| Compound | Symmetry | Theory | Remark | Result |
|---|---|---|---|---|
| Ni₃Bi₂Se₂ | R-3m, No. 166 | r2SCAN | - | electric field gradient Vzz at Ni 0.88 ×10²¹ V/m²; (Vxx − Vyy)/Vzz at the Ni site 0.65; absolute value of eQV_zz/h at the nickel nucleus 3.46 MHz; frequency of the uppermost Ni NQR line 1.85 MHz; electric field gradient Vzz at Se 0.79 ×10²¹ V/m²; (Vxx − Vyy)/Vzz at the Se site 0.00 |
| Pt₃Cu₂ | R-3m, No. 166 | r2SCAN | - | average Bader charge of Pt -0.24 e; average Bader charge of Cu 0.35 e |
| KCoRhF₆ | P312, No. 149 | r2SCAN+U | - | spin splitting between the valence band edges 0.03 eV; E_CBM(opposite spin) − E_CBM 0.02 eV |
| Hf6ON | R-3 | r2SCAN | - | electric field gradient Vzz at Hf -14.7 ×10²¹ V/m²; (Vxx − Vyy)/Vzz at the Hf site 0.45; absolute value of eQV_zz/h at the hafnium nucleus 1199 MHz; frequency of the uppermost Hf NQR line 252 MHz; electric field gradient Vzz at O -0.12 ×10²¹ V/m²; (Vxx − Vyy)/Vzz at the O site 0.00 |
| ordered CaIn₁.₅Ga₀.₅ | Pmm2, No. 25 | r2SCAN | - | ε″ (interband, 0.5 eV) 24; ε″ (interband, 0.75 eV) 10; ε″ (interband, 1 eV) 9.3; ε″ (interband, 1.25 eV) 13; ε″ (interband, 1.5 eV) 17; ε″ (interband, 2 eV) 23 |
| La3YNi8 | R3m | r2SCAN | metallic, and in good metals electrons carry most of the heat | ratio of bulk to shear moduli (K/G) 3.23; longitudinal wave velocity 4.37 km s⁻¹; transverse sound velocity 2.04 km s⁻¹; average elastic wave velocity vm 2.30 km s⁻¹; Debye temperature 272 K; minimum lattice contribution to the thermal conductivity 0.74 W m-1 K-1 |
| Y₂MgZrO | P4/mmm, No. 123 | r2SCAN | - | product of resistivity and electron mean free path along the least favourable axis 15.5 ×10⁻¹⁶ Ω m² |
| Ba₂IrPdN | P4/mmm, No. 123 | r2SCAN+rVV10 | - | reflectivity for light of wavelength 450 nm 51 %; reflectivity for light of wavelength 550 nm 46 %; reflectivity for light of wavelength 633 nm 48 %; reflectivity for light of wavelength 650 nm 47 % |
| C11H16O5 | P-1 | r2SCAN+rVV10 | - | energy above hull (E_hull) 198 meV/atom; energy of cohesion 4.63 eV atom⁻¹; D_calc 1.47 g cm⁻³ |
| Fr₂BaAm₂O₇ | I4/mmm, No. 139 | r2SCAN | - | V/N 19.2 Å³/atom |
| CaCuZnAl | R3m, No. 160 | r2SCAN | - | nearest-neighbour bond length d(Cu–Al) 2.46 Å; nearest-neighbour bond length d(Zn–Al) 2.56 Å; nearest-neighbour bond length d(Ca–Cu) 2.92 Å |
| Cs₂LiYAt₆ | Fm-3m, No. 225 | r2SCAN+rVV10 | - | E(VB) − E(VB−1) 0.00 eV |